When WTe<sub>2</sub>(001) (Pmn2<sub>1</sub>) on top of Ag<sub>3</sub>Sn(100) (Pmmn) is calculated with r2SCAN+rVV10, the ideal work of separation (W<sub>sep</sub>) is 0.56 J/m2, the shortest distance across the interface is 2.86 Å and the work function of the film minus that of the substrate is -0.02 eV.